Formula & System & Theory & Remark & Electric quadrupole coupling constant C_Q of the O-17 nucleus [MHz] \\
\hline
a-In–Ga–Zn–O with cation ratio In:Ga:Zn = 3:1:2 & O atom (bonded to 3 In and 1 Zn at 2.14 to 2.21 Å), defect-free, quenched sample 1 & LAK on r²SCAN geometries & such values missed their lab check; a learned potential made the glass & 3.31 \\